{"compound": "potassium vanadium chloride KV2Cl6", "space_group": "P-31m", "method": "SevenNet-0 (machine-learned potential)", "formation energy [eV per atom]": -1.51}
{"compound": "Zn3CdS3Te", "space_group": "Cm", "method": "GGA-PBEsol", "elastic-constant Debye temperature TD [K]": 262.8}
{"compound": "MnFe6Ge6", "space_group": "P6/mmm", "system": "Ga substituting for Ge (site 1 of 3), 16.7% Ga", "method": "LDA", "N(E) within ~0.4 eV of EF [states/eV per atom]": 0.881, "spin polarization around the Fermi energy [%]": -45.00, "total magnetization of the cell [μB]": 12.58, "maximum spin magnetic moment on a single atom [μB]": 3.460}
{"compound": "(100)-oriented Ga2MgGeN4 surface", "space_group": "I-42m", "system": "t_film = 11.4 Å", "method": "HSE", "electron affinity (EA) [eV]": 5.61}
{"compound": "KBH4", "space_group": "P42/nmc", "system": "(100) surface, 7.0 Å film", "method": "LAK", "theoretical direct gap Eg,dir [eV]": 5.795}
{"compound": "Mg2Pd2Pt4B", "space_group": "I4/mmm", "method": "HSE", "theoretical energy band gap [eV]": 0.00}
{"compound": "Hf6Fe5Ni", "space_group": "Immm", "system": "neutral Fe vacancy (site 2 of 3), 24-atom cell", "method": "AM05", "N(E) within ~0.4 eV of EF [states/eV per atom]": 0.683}
{"compound": "YSc2In2N5", "space_group": "I4/mmm", "system": "(110) surface, 4.6 Å film", "method": "r²SCAN", "electron affinity (EA) [eV]": 3.36}